{"formula": "type-II clathrate Si", "xc": "r2SCAN meta-GGA", "58.4 nm reflectivity calculated with time-dependent DFT [%]": 3.5, "30.4 nm reflectivity calculated with time-dependent DFT [%]": 0.13, "attenuation length at a wavelength of 58.4 nm from time-dependent DFT [nm]": 68.7, "attenuation length at a wavelength of 30.4 nm from time-dependent DFT [nm]": 381.2}
{"formula": "Re6OsIr", "sg": "P-6m2", "xc": "r2SCAN meta-GGA", "58.4 nm reflectivity calculated with time-dependent DFT [%]": 47.8, "30.4 nm reflectivity calculated with time-dependent DFT [%]": 0.50, "attenuation length at a wavelength of 58.4 nm from time-dependent DFT [nm]": 3.8, "attenuation length at a wavelength of 30.4 nm from time-dependent DFT [nm]": 30.5}
{"formula": "AlLiS4Si", "sg": "I-4, #82", "xc": "r2SCAN meta-GGA", "58.4 nm reflectivity calculated with time-dependent DFT [%]": 9.1, "30.4 nm reflectivity calculated with time-dependent DFT [%]": 0.20, "attenuation length at a wavelength of 58.4 nm from time-dependent DFT [nm]": 21.7, "attenuation length at a wavelength of 30.4 nm from time-dependent DFT [nm]": 389.5, "ratio of the absorption depth at 30.4 nm to that at 58.4 nm": 17.9}
{"formula": "B3BeRe2", "sg": "P3m1, #156", "xc": "r2SCAN meta-GGA", "58.4 nm reflectivity calculated with time-dependent DFT [%]": 44.6, "30.4 nm reflectivity calculated with time-dependent DFT [%]": 0.68, "attenuation length at a wavelength of 58.4 nm from time-dependent DFT [nm]": 5.8, "attenuation length at a wavelength of 30.4 nm from time-dependent DFT [nm]": 48.0}
{"formula": "B2IrRe", "sg": "Imm2, #44", "xc": "r2SCAN meta-GGA", "58.4 nm reflectivity calculated with time-dependent DFT [%]": 39.2, "30.4 nm reflectivity calculated with time-dependent DFT [%]": 1.35, "attenuation length at a wavelength of 58.4 nm from time-dependent DFT [nm]": 4.6, "attenuation length at a wavelength of 30.4 nm from time-dependent DFT [nm]": 21.2}
{"formula": "Al3MgSi6", "sg": "Pmma, #51", "xc": "r2SCAN meta-GGA", "58.4 nm reflectivity calculated with time-dependent DFT [%]": 3.9, "30.4 nm reflectivity calculated with time-dependent DFT [%]": 0.13, "attenuation length at a wavelength of 58.4 nm from time-dependent DFT [nm]": 128.5, "attenuation length at a wavelength of 30.4 nm from time-dependent DFT [nm]": 318.9}
{"formula": "BeCN2", "sg": "Pna21", "xc": "r2SCAN meta-GGA", "58.4 nm reflectivity calculated with time-dependent DFT [%]": 31.2, "30.4 nm reflectivity calculated with time-dependent DFT [%]": 3.05, "attenuation length at a wavelength of 58.4 nm from time-dependent DFT [nm]": 4.7, "attenuation length at a wavelength of 30.4 nm from time-dependent DFT [nm]": 17.5}
{"formula": "N3OsTc5", "sg": "R3m, #160", "xc": "r2SCAN meta-GGA", "58.4 nm reflectivity calculated with time-dependent DFT [%]": 32.1, "30.4 nm reflectivity calculated with time-dependent DFT [%]": 0.48, "attenuation length at a wavelength of 58.4 nm from time-dependent DFT [nm]": 4.2, "attenuation length at a wavelength of 30.4 nm from time-dependent DFT [nm]": 21.4}
{"formula": "C12N4Si15", "sg": "I-43m, #217", "xc": "r2SCAN meta-GGA", "58.4 nm reflectivity calculated with time-dependent DFT [%]": 39.3, "30.4 nm reflectivity calculated with time-dependent DFT [%]": 0.84, "attenuation length at a wavelength of 58.4 nm from time-dependent DFT [nm]": 8.8, "attenuation length at a wavelength of 30.4 nm from time-dependent DFT [nm]": 42.6}
{"formula": "Ag3Al3Zn5", "sg": "P3m1, #156", "xc": "r2SCAN meta-GGA", "58.4 nm reflectivity calculated with time-dependent DFT [%]": 3.5, "30.4 nm reflectivity calculated with time-dependent DFT [%]": 0.52, "attenuation length at a wavelength of 58.4 nm from time-dependent DFT [nm]": 16.1, "attenuation length at a wavelength of 30.4 nm from time-dependent DFT [nm]": 18.2}
{"formula": "OsRe8Ru", "sg": "Amm2, #38", "xc": "r2SCAN meta-GGA", "58.4 nm reflectivity calculated with time-dependent DFT [%]": 47.6, "30.4 nm reflectivity calculated with time-dependent DFT [%]": 0.35, "attenuation length at a wavelength of 58.4 nm from time-dependent DFT [nm]": 3.9, "attenuation length at a wavelength of 30.4 nm from time-dependent DFT [nm]": 34.1}
{"formula": "Re2RuB6", "sg": "Cmcm", "xc": "DFT-LDA", "58.4 nm reflectivity calculated with time-dependent DFT [%]": 40.8, "30.4 nm reflectivity calculated with time-dependent DFT [%]": 0.95, "attenuation length at a wavelength of 58.4 nm from time-dependent DFT [nm]": 5.5, "attenuation length at a wavelength of 30.4 nm from time-dependent DFT [nm]": 35.6}